We ran r²SCAN on B₈O (P2₁/m) and found that its mean Bader charge on boron atoms is 0.21 e and its mean Bader charge on oxygen atoms is -1.67 e.